Computed values

Hg2SSe [P3m1], Sb_S (site 1 of 2), 1 in every 8 substituted
functional: r²SCAN
a-axis length: 4.293 Å
unit-cell parameter c: 14.17 Å
mean dopant–neighbour distance over the 4 closest atoms: 2.701 Å
relative change in volume per atom: 1.732 %

Sc6InGaAl4N12 [P-1]
functional: PET-OMat-S (machine-learned potential)
heat of formation: -1.30 eV per atom